Compound & Symmetry & Case & Method & Remark & Result \\
\hline
acid dissociation [La(C4H4O6)(H2O)7]⁺(aq) ⇌ [La(C4H3O6)(H2O)6](aq) + H2O + H⁺(aq) & - & ligand, in any protonation state: L-tartrate & ωB97M-V/SMD//B3LYP-D4 with 12 explicit outer waters & this method missed its lab check; the method's mean absolute error on like measurements is 1.6 log units & pKa at 25 °C 7.3; standard Gibbs energy of reaction at 25 °C 41.6 kJ/mol \\
monoclinic ZrO2 & - & Mg-on-Zr substitution adjacent to a C-on-O substitution, charge 0, spin 1, on the O site with 3 Zr at a mean 2.09 Å, about C1 symmetry, nucleus: O with 3 Zr at 2.15 to 2.21 Å and 1 Mg at 2.27 Å, 2.7 Å from the atom with the most spin & r²SCAN on HSE06 geometries & - & quadrupole coupling eQVzz/h of ¹⁷O 0.84 MHz; net spin on the atom (in its Voronoi cell) 0.038 electrons \\
zinc blende AlAs & F-43m, no. 216 & vacancy on the As sublattice adjacent to a C-on-As substitution, charge +2, Cs symmetry, local vibrational mode: the 3rd highest of 8, mainly a stretch of Al-C & HSE06 at r²SCAN's lattice & the structure may be metastable in r2SCAN & harmonic wavenumber (64-site cell, one k-point) 570 cm-1 \\
zinc blende CdTe & F-43m, no. 216 & Sb-on-Cd substitution, charge +1, atom: Cd with 4 Te at 2.82 to 2.89 Å, 4.7 Å from the defect & r2SCAN meta-GGA & - & Bader charge of Cd (ground state) 0.60 e; change in the Bader charge of Cd (from the perfect crystal) 0.00 e \\